DFT results

DFT (PBEsol) predicts that Ti6Al2C in P-62m has a B<sub>0</sub> of 141 GPa. DFT (PBEsol) predicts that 2H delafossite CuAlO<sub>2</sub> has a calculated band-gap energy of 1.95 eV. HSE06 hybrid DFT predicts that La<sub>2</sub>ScCu in P4mm (lattice parameters set to La<sub>2</sub>ScAg values) has a DOS within ~0.2 eV of E<sub>F</sub> of 1.055 states/eV per atom and an average v<sub>F</sub> of 3.232 10⁵ m/s. r2SCAN+D4 gives Cs<sub>5</sub>F<sub>4</sub>Cl in C2/m an average volume per atom of 29.7 Å^3/atom. HSE12 gives Sr4SbAs in P4/mmm a DOS within ~0.2 eV of E<sub>F</sub> of 0.373 states/eV per atom, an isotropic shear modulus μ (Hill approximation) of 18.22 GPa, an E<sub>VRH</sub> of 45.91 GPa, a C<sub>11</sub> of 54.53 GPa, a C<sub>12</sub> of 28.54 GPa and a C<sub>13</sub> of 12.25 GPa. PET-OMat-S (machine-learned potential) gives Nb<sub>2</sub>CoRh<sub>5</sub> in I4/mmm an average volume per atom of 14.4 Å^3/atom. HSEsol+SOC predicts that Ca<sub>2</sub>AgZn<sub>3</sub> in R-3m has an average volume per atom of 20.3 Å^3/atom. DFT-LDA predicts that LaRhAl4Si2 in P4/mmm has a DOS within ~0.2 eV of E<sub>F</sub> of 0.300 states/eV per atom. DFT (PBEsol) predicts that YCoC<sub>2</sub> in Amm2 (remark: without LO-TO splitting) has a highest phonon wavenumber at q = 0 (without LO–TO splitting) of 1323 cm^-1. r2SCAN+SOC gives A15 Nb<sub>3</sub>Sb (+2.4% biaxial strain in (110), no Poisson relaxation) a DOS within ~0.2 eV of E<sub>F</sub> of 0.543 states/eV per atom, an elastic strain energy of 25.22 meV per atom and a ⟨σ<sub>∥</sub>⟩ (tension positive) of 8.662 GPa. PBEsol+DMFT gives Ta2CrCo in Fm-3m a largest screened d-shell local moment in the paramagnetic phase of 0.674 μ_B, a largest equal-time local magnetic moment of any d shell of 1.778 μ_B and an effective mass enhancement of 1.806. r2SCAN meta-GGA predicts that BeZn<sub>3</sub>Se<sub>4</sub> in P-43m has a direction-averaged optical dielectric constant of 6.174, a n<sub>avg</sub> (long-wavelength limit, mean over directions) of 2.485 and a refractive index difference n<sub>e</sub> − n<sub>o</sub> of 0.000.